Calculated properties

BKS (force field) predicts that orthorhombic SiO₂ in Fddd (ε_[100] = +1%, uniaxial) has a ΔE vs. the undeformed cell of 0.595 meV per atom and a uniaxial normal stress (compression negative) of 1.401 GPa.
DFT (PBEsol) predicts that trigonal Si₃Sb₄ in P31c has a density of 4.739 g cm⁻³, an average nearest-neighbor distance ⟨dNN⟩ of 2.605 angstrom, an a-axis length of 10.92 angstrom, a unit cell dimension c of 7.750 angstrom and a mean bond length between the Sb site and its 3 nearest neighbours of 2.632 angstrom.
HSE06@PBE gives rhombohedral SnIn₂ZrO₆ in R32 a calculated lowest direct band-gap energy E_dir of 2.730 eV.
DFT-LDA predicts that AgZr2 in I4/mmm (on the lattice of CuZr2) has an average nearest-neighbor distance ⟨dNN⟩ of 2.844 angstrom and a mean bond length between the Ag site and its 8 nearest neighbours of 2.844 angstrom.
DFT-LDA predicts that monoclinic ScAl₅N₆ in C2/m has an ε∞ (isotropic average) of 6.068 and a directionally averaged long-wavelength refractive index of 2.463.
DFT (PBEsol) predicts that orthorhombic BaPbZr₂O₆ in Pmm2 has a me* of 0.61 m0.
DFT (PBE) predicts that trigonal CdMn₃Se₄ in P3m1 ((0001)-plane biaxial strain: +1.6%) has an a-axis length of 4.322 angstrom, a unit cell dimension c of 13.49 angstrom, a density of 4.513 g cm⁻³, an average nearest-neighbor distance ⟨dNN⟩ of 2.583 angstrom, a shortest Se–neighbor distance in the first coordination shell of 2.553 angstrom and a distance from selenium to the furthest atom in its first coordination sphere of 2.691 angstrom.
DFT-LDA gives tetragonal Ge₂OS in P4̄m2 an average volume per atom of 16.6 A^3/atom.
r2SCAN+SOC gives a 2D slab of MgSiS₃ a DOS near EF (about ±0.2 eV) of 0.309 states/eV per atom.
DFT-LDA gives trigonal Mg₂ZnO₃ in P3̄m1 ((0001)-plane biaxial strain: +1.2%) a ΔE vs. the undeformed cell of 3.317 meV per atom and a mean in-plane normal stress in the tension-positive convention of 4.454 GPa.
DFT (PBEsol) gives VTa2NbS8 in Pmmm (-3% biaxial strain in the (001) plane, other dimensions held) (remark: doubtful) a ΔE vs. the undeformed cell of 35.49 meV per atom.
HSEsol predicts that grattarolaite (Fe₃PO₇) ((0001)-plane biaxial strain: -0.75%) (remark: not the ground state) has a calculated band gap of 3.22 eV.